DFT results

Within PBE, Cr3Re2 (I4/mmm) is found to have a total magnetic moment per atom of 0.00 μB per atom.
Within PBE, Gd6MnSn2 (P-62m) is found to have a total magnetic moment per atom of 4.91 μB per atom.
Within r²SCAN, NaLu2HF6 (Cm) is found to have a ρ_calc of 6.95 g/cm^3, an E_hull (compound itself excluded from the hull) of 95 meV atom⁻¹ and a crystal binding energy relative to isolated atoms of 5.27 eV atom⁻¹.
Within r2SCAN+rVV10, GdFeO3-type barium zirconium sulfide is found to have an energy change ΔE on giving off solid S of 2.06 eV atom⁻¹ and a mass of sulfur liberated in step 1 relative to initial sample mass of 3.3 %.
Ba3Lu2O5Cl2 (I4/mmm) was studied in r²SCAN, where its ρ_calc equals 6.46 g/cm^3 and its crystal binding energy relative to isolated atoms equals 5.98 eV atom⁻¹.
KAg (Pm-3m) was studied in PBE, where its total magnetic moment per atom equals 0.00 μB per atom.
Within r²SCAN, AgSbF8 (C2/m) is found to have a calculated band gap Eg of 1.22 eV.
Within r²SCAN, YNi3B2 (P6/mmm) is found to have a shear modulus μ of 96 GPa and an elastic modulus (E) of 249 GPa.
Within r2SCAN+rVV10, LaAlTeO6 (P-31c) is found to have a calculated minimum direct band gap of 4.67 eV.
Within PBE, Sm3Bi2Te3 (P6_3/mcm) is found to have a mean atomic volume of 31.5 Å^3/atom.
Within r²SCAN, TaFeSi (Pnma) is found to have an E(lowest non-altermagnetic order) − E(lowest altermagnetic order) of 30.6 meV per magnetic atom, an average altermagnetic spin splitting of 0.081 eV, a maximal altermagnetic spin-splitting energy of 0.43 eV and a transport spin polarization for the optimal current direction of 4 %.
Within G₀W₀@r2SCAN, before the exciton, NaCdCl3 (R-3) is found to have a calculated QP gap Eg (G₀W₀, no e–h interaction) of 6.58 eV.
Within r²SCAN, WRhB (Cmcm) (no spin) is found to have a mean atomic volume of 11.6 Å^3/atom.
Within PBE, Cs2BaCl4 (I-42d) is found to have a ρ_calc of 3.60 g/cm^3, an E_hull (compound itself excluded from the hull) of 42 meV atom⁻¹ and a crystal binding energy relative to isolated atoms of 3.53 eV atom⁻¹. In experiments on Cs2BaCl4 (I-43d), the density is 3.75 g/cm³ (Eu-doped).
Within PBE, Rb3AlO3 (C2/m) is found to have a ρ_calc of 3.86 g/cm^3, an E_hull (compound itself excluded from the hull) of -67 meV atom⁻¹ and a crystal binding energy relative to isolated atoms of 4.04 eV atom⁻¹.
rock-salt silver bromide was studied in DD-r2SCANH with spin-orbit coupling, where its bandgap difference (lowest direct − fundamental, DD-r2SCANH) equals 1.86 eV.
Within r²SCAN, AgMoO2F4 (P-1) is found to have a total magnetic moment per atom of 0.00 μB per atom.
CuAuBr4 (P4_2/m) was studied in HSE06, where its calculated band gap Eg equals 1.19 eV.
Within PBE, NaBaAs (P-62m) is found to have a total magnetic moment per atom of 0.00 μB per atom.
BaAl2O(BO3)2 (R32) was studied in r²SCAN, where its bulk modulus equals 96 GPa.
Within r2SCAN+D4, TiSbI3Cl4 (P-3) is found to have a ρ_calc of 3.44 g/cm^3 and an E_hull (compound itself excluded from the hull) of 15 meV atom⁻¹.
CuAu-ordered CuGaS2 (P-4m2) was studied in r²SCAN, where its energy change ΔE on giving off solid S equals 1.25 eV atom⁻¹ and its mass of sulfur liberated in step 1 relative to initial sample mass equals 21.7 %.
Ba3Cu2S2F4 (I4/mmm) was studied in r²SCAN, where its total magnetic moment per atom equals 0.00 μB per atom.
Within HSE06, LiMoF4 (P2/c) is found to have a maximum atomic magnetic moment μ_max of 1.64 μ_B and a μ_0M_s of 0.00 T.